Simulation summary

Task: estimate the HSE06@PBE result for beta-AlNaO₂ (010) (3.5 Å film).
Answer: E_vac − E_VBM 6.66 eV